Zr3Ag [Pm-3m] / PBE / density of states within about 0.2 eV of the Fermi level 1.371 states/eV per atom / mean Fermi velocity 2.691 10⁵ m/s
WTiS3Te [P3m1] / LDA / density of states within about 0.2 eV of the Fermi level 0.695 states/eV per atom / largest spin moment on one atom 0.001 μB
LuGa3 [Pm-3m], +4.5% uniaxial strain along [111], other dimensions held / optB88-vdW / density of states within about 0.2 eV of the Fermi level 0.382 states/eV per atom / mean Fermi velocity 7.751 10⁵ m/s / energy relative to the unstrained cell 13.51 meV/atom / uniaxial stress, positive in tension 4.395 GPa
ordered Ge0.5Si2Sn0.5C2 [Imm2], -1% equibiaxial strain in (001) / LDA / density of states within about 0.2 eV of the Fermi level 0.099 states/eV per atom / mean in-plane stress, positive in tension -3.081 GPa